trigonal Pb₆Se₅Te (P3̄m1, no. 164), Bi incorporated on the Pb sublattice (site 1 of 3), on 1 of 18 sublattice sites; PET-OMAD-S (machine-learned potential); substitution energy E_sub 0.54 eV
hexagonal intermetallic RbSnBi (P6₃mc, no. 186), Pb incorporated on the Sn sublattice, on 1 of 8 sublattice sites; r²SCAN0; calculated largest Eg near the Fermi energy 0.580 eV; calculated gap between the highest occupied and lowest unoccupied levels 0.580 eV
lanthanum thallium iodide LaTlI, Sc incorporated on the La sublattice in a sheet, on 1 of 8 sublattice sites; HISS; calculated largest Eg near the Fermi energy 0.531 eV; calculated gap between the highest occupied and lowest unoccupied levels 0.531 eV
monoclinic Pb₂Ti₄O₉F₂ (C2/m, no. 12), neutral Ti monovacancy (next to 1 F and 5 O), 34-atom cell, μi = μi(pure element); HSE06 hybrid DFT (remark: doubtful: it includes the strain energy of another functional's geometry); ΔEf 15.45 eV
BaRh2In5, (010) film, about 8 Å thick (on the ordered crystal's own axes), with Zn for the outermost In; HSE06 hybrid DFT; N(E) within ~0.2 eV of EF 0.486 states/eV per atom
Co3Si, (100) film, about 8 Å thick; PBEsol+DMFT; largest screened d-shell local moment in the paramagnetic phase 0.607 μB; largest instantaneous d-electron local moment 1.542 μB; ratio of the quasiparticle effective mass to the band mass 1.877
Co2AlSi2 (P-3m1), Sb substituting for Al, 1 in 6; r2SCAN meta-GGA; unit cell dimension a 3.939 Å; c lattice constant 4.586 Å; ⟨d⟩ from the doped site to its 6 NNs 2.415 Å; relative change in volume per atom 2.386 %
tetragonal intermetallic BaRhPtIn₂ (P4/nmm, no. 129); PET-OMat-S (machine-learned potential); arithmetic mean of the Voigt and Reuss shear moduli 18.46 GPa; Young's modulus (Voigt–Reuss–Hill average) 50.86 GPa; elastic tensor component C11 101.6 GPa; elastic tensor component C12 50.55 GPa; elastic tensor component C13 55.91 GPa; elastic tensor component C33 96.32 GPa